Simulation summary

Zr3SnS8 [Imm2], on the lattice of Mo3SnS8 / r2SCAN+D3(BJ)-ATM / density of states within about 0.4 eV of the Fermi level 0.166 states/eV per atom